Crystal	Case	Functional	²⁵Mg quadrupolar coupling constant C_Q [MHz]	Voronoi atomic spin population ρ [electrons]
magnesium oxide	Rh_Mg, charge 0, spin 1/2, about D4h symmetry, nucleus: Mg with 6 O at 1.98 to 2.12 Å, 4.26 Å from the atom with the most spin, mean of 2 alike	PBEsol on HSE06 geometries	-6.12	0.010